single N-for-Se substitution in a freestanding 2H-WSe2 monolayer strained in plane to εxx = εyy = +2% by r2SCAN+rVV10 (remark: a lower bound, as the guest's own compounds aren't counted; not checked against measurements) -> E_form of the neutral defect, W-rich, N reference: N2 gas 0.56 eV, E_form of the neutral defect, Se-rich, N reference: N2 gas 1.35 eV